First-principles data

Calculations on dissociation of adsorbed cyclo[CH2CH2CH2CH2CH2] into cyclo[CH2CH2CH2CH2CH]* and H* on Ru(10-11) with RPBE//rev-vdW-DF2 (remark: the reactant is unbound in this method, so this means little) yield an activation barrier from the adsorbed reactant of 0.71 eV.